Calculated properties

Within r2SCAN, anti-ThCr2Si2-type Gd2BiO2 (face: (0 0 1), rich: Bi) is found to have a surface energy of the lowest termination of (001) at the Bi-rich limit of 0.69 J/m² and a work function of the lowest termination of (001) at the Bi-rich limit of 4.73 eV.